DFT results

formula	system	method	remark	core-level Zr 3d5/2 binding energy (from the vacuum level of the adsorbate-free surface, calibrated to one measured line) [eV]
bare monoclinic ZrO2(-111)	surface Zr atom (bonded to 6 O, and to N of the adsorbate; 1.3 Å below the adsorbate-free surface's top heavy atom; one of 2 alike) beside reacted SiMe3(NHSiMe3) (split into C3H9Si (on O) and C3H10NSi (on Zr)), coverage 0.75 per nm²	PBEsol ΔSCF on r²SCAN+rVV10 geometries	its lab check passed, but had no case like this; its calibration, in a metal, may not carry over; other products may be lower; less sure for a transition metal in a compound	186.37
α-cristobalite SiO2(101) with 4.9 Q³ silanols/nm²	Zr atom (in C6H20HfN3O3Zr; bonded to 2 O and 3 N) of the adsorbed product of the step Hf-O-H* + Zr(NMe2)4 → Hf-O-Zr(NMe2)3* + HNMe2 (earlier: HfCl4 binds at O-H and loses Cl as HCl, then H2O replaces the grafted group's Cl with OH, releasing HCl (three times)), coverage 0.61 per nm²	HSE06 ΔSCF on r²SCAN+rVV10 geometries	its lab check passed, but had no case like this; its calibration, in a metal, may not carry over; the product may have lower forms; less sure for a transition metal in a compound	185.92